Calculated properties

We ran GGA-PBEsol on a P-on-Se substitution (PSe) (site 2 of 5) in a sheet of ordered W0.4Mo0.6Se2 (on 1 of 20 sublattice sites) (remark: doubtful: the result may have an error that comes from the set-up or the analysis) and found that its largest spin moment on one atom is 0.192 μB.
When Al substituting for Fe in Fe2Si3 (P-3m1) (1 in 18) is calculated with DFT-LDA, the density of states within about 0.4 eV of the Fermi level is 0.531 states/eV per atom.